We ran PBE+D3(BJ) on ordered Mo₀.₂₅W₀.₇₅S₂ [#44] ((001) biaxial strain, ε = +1.6%) (remark: doubtful) and found that its electron effective mass m* is 0.61 m0. When Mo₂F₅ [#15] is calculated with GGA-PBE (remark: not the ground state; doubtful: the run may have ended in a false, metastable or unconverged electronic or spin state), the electron effective mass m* is 1.05 m0. We ran WC on Be₂CdN₂ [#164] and found that its electron effective mass m* is 0.22 m0. We ran GGA-PBEsol on ordered Ge₁.₅Sn₁.₅N₄ [#166] ((112̄0) biaxial strain, ε = -2%) and found that its electron effective mass m* is 0.17 m0. When κ-Al₂O₃ ((001) biaxial strain, ε = -2%) is calculated with r2SCAN+D3(BJ)-ATM, the electron effective mass m* is 0.40 m0. When HgCdCl₂Br₂ [#11] (-0.8% axial strain in the [010] direction) is calculated with PBE+D3(BJ), the electron effective mass m* is 0.35 m0. When Al₈In₂P₅Sb₅ [#8] (+3% axial strain in the [010] direction) is calculated with r²SCAN, the electron effective mass m* is 0.43 m0. When a sheet of GaTe (+1.5% uniaxial strain in its plane, at right angles to a shortest lattice vector) is calculated with r²SCAN, the electron effective mass m* is 0.27 m0. We ran GGA-PBE on HfTiO4 [R-3m] and found that its electron effective mass m* is 0.97 m0. When a two-dimensional structure of InGe₂SbS₅ is calculated with r²SCAN, the electron effective mass m* is 0.29 m0. When Li2NbVF6 [R3] (+2.25% shear strain between [0001] and [11-20]) is calculated with GGA-PBEsol (remark: doubtful), the electron effective mass m* is 2.30 m0. We ran mBJ on ordered Sn₀.₇₅Ge₀.₂₅O₂ [#47] and found that its electron effective mass m* is 0.24 m0.